Simulation summary

We ran optB88-vdW//rev-vdW-DF2 on HCOOH* → CHOH* + O* on Ru(10-15) precovered with 0.6 cymene nm⁻² (1.69 nm² cell, cymene: p-cymene) (remark: the same calculation in rev-vdW-DF2 missed its lab check on clean surfaces' barriers; the barrier may be far too high, as the path may not begin at the reactant's lowest pose; the search may have missed a lower arrangement of the layer) and found that its reverse activation barrier from the separately adsorbed products is 1.49 eV.
When the SiH$_{3}$Cl* → SiH$_{2}$Cl* + H* step on CsCl-type RuSi(110) with Ru/Si termination and a tmm precoverage of 2.1 nm⁻² (0.97 nm² cell, tmm: trimethylenemethane) is calculated with rev-vdW-DF2 (remark: this method missed its lab check on clean surfaces' barriers), the reverse activation barrier from the separately adsorbed products is 0.47 eV and the energy of the transition state relative to the gas-phase reactant is -1.45 eV.